First-principles data

crystal, case, theory, remark, ⁶⁷Zn NQCC (C_Q) [MHz]
non-crystalline Ga-Zn oxide of metal composition Ga:Zn = 1:5, "Zn atom (bonded to 4 O; to 5 O without the defect; 1.86 Å from the defect) at an O vacancy (charge 0; the missing O was bonded to 4 Zn; nearest metals Zn at 1.6 Å, Zn at 1.7 Å, Zn at 1.9 Å, Zn at 2.4 Å and Zn at 3.1 Å)", HSE06 on r2SCAN geometries, such values missed their lab check; a learned potential made the glass, -19.1
non-crystalline Ga-Zn oxide of metal composition Ga:Zn = 1:1, "Zn atom (bonded to 4 O at 1.91 to 2.11 Å), defect-free, quenched sample 4", r2SCAN with semicore states, such values missed their lab check; a learned potential made the glass, -31.6
amorphous Ga-Zn oxide (Ga:Zn = 1:2), "Zn atom (bonded to 4 O at 1.92 to 2.21 Å), defect-free, quenched sample 3", LAK on r2SCAN geometries, such values missed their lab check; a learned potential made the glass, 28.3
non-crystalline In-Zn oxide of metal composition In:Zn = 1:5, "Zn atom (bonded to 5 O; 3.38 Å from the defect) at an O vacancy (charge 0; the missing O was bonded to 2 In and 2 Zn; nearest metals In at 1.5 Å, Zn at 2.0 Å, In at 2.5 Å, Zn at 2.5 Å and Zn at 3.3 Å)", LAK on r2SCAN geometries, such values missed their lab check; a learned potential made the glass; includes a lasting rearrangement of the glass, -21.5
non-crystalline In-Zn oxide of metal composition In:Zn = 1:2, "Zn atom (bonded to 4 O at 1.91 to 2.22 Å), defect-free, quenched sample 7", LAK on r2SCAN geometries, such values missed their lab check; a learned potential made the glass, 24.5